Computed values

- NH$_2$/H-terminated Si(100)-(2×1) (one of each per dimer, all NH$_2$ on the same side of the dimer row), band of the Si-H stretch of SiH bonded to three Si (2 modes per cell) at the reacting site after the step N-H* + MoO2Cl2 → N-MoO2Cl* + HCl, 1.2 nm² cell: PBEsol (remark: not checked against measurements; the product may have lower forms) integrated IR absorption intensity per cell, polarised along the surface normal 13 km/mol
- amorphous SiO2 with 4.1 Si-CH3 per nm², band of the antisymmetric deformation of CH3 bonded to Si (12 modes per cell), 1.5 nm² cell: r²SCAN+rVV10 (remark: not checked against measurements; one small patch, and a learned potential made the glass) integrated IR absorption intensity per cell, polarised along the surface normal 9.9 km/mol